Simulation summary

With r2SCAN, we obtain for LaTh2SiN5 (I4/mcm, #140) a calculated direct band gap of 1.94 eV.
With r2SCAN+rVV10, we obtain for K2HgSe2 (I4/mmm, #139) a V/N of 36.7 Å3/atom.
With r2SCAN+rVV10, we obtain for AgTi3Te6 (P-31m) a ρ_calc of 6.32 g/cm3, an energy relative to competing phases of 40 meV per atom, a cohesive energy per atom of 4.00 eV per atom and a total DOS at the Fermi energy of 0.46 per eV per atom.
With LDA, we obtain for Li4Pd (I4/m, #87) (compare: elements) a volume in the local-density approximation of 14.16 Å3/atom and a LDA formation energy of -0.236 eV per atom.